Computed values

| crystal | case | theory | remark | result |
|---|---|---|---|---|
| Al-for-Ni substitution at the (110) twin boundary of MnP-structure NiSi | solute concentration per unit boundary area: 1.47 nm⁻² | RPBE | not checked against measurements | segregation energy from the same sort of site in bulk NiSi (negative if bound) at the most stable site -0.58 eV |
| perovskite SrTiO3 with 1 Ba for Sr in 4 formula units | (001) film at -3% biaxial strain, space group Cmm2, pseudocubic axes a ≤ b, single domain at 0 K and fixed strain | LDA | the same calculation in r2SCAN+rVV10 missed its lab check; for one orientation of the dopants; the cell is polar, so this may be a frozen ferroelectric's response; omits the quantum motion that keeps real SrTiO3 non-polar | average static dielectric constant 58.8; through-thickness static relative permittivity 38.5; static dielectric tensor component ε_aa 63.9; static κ along the b axis 73.9; static ε_r along c 38.5 |
| Cu(100)-supported Ir4 cluster | best structure from the search, no reaction with the substrate | r2SCAN+rVV10 | this method missed its lab check; a larger cell may hold a lower, longer shape; rests on an intact structure that is metastable against reacting with the surface | detachment energy of one atom to an isolated adatom 1.49 eV |
| isolated system of one neutral chromium atom and one neutral molybdenum atom | lowest electronic state found, positive when Mo carries the partial positive charge | scalar-relativistic r2SCAN | - | μ(R = 1.2 Å) -0.46 D; μ(R = 1.3 Å) -0.22 D; μ(R = 1.4 Å) -0.10 D; μ(R = 1.5 Å) 0.01 D; μ(R = 1.6 Å) 0.04 D; μ(R = 1.8 Å) -0.03 D |